{"formula": "GaAlO₃", "sg": "Cm", "case": "biaxially strained by -3% in the (001) plane", "xc": "GGA-PBE", "electron effective mass [mₑ]": 0.32}
{"formula": "ScInS₂Te", "sg": "Imm2", "xc": "GGA-PBE", "remark": "doubtful", "electron effective mass [mₑ]": 0.75}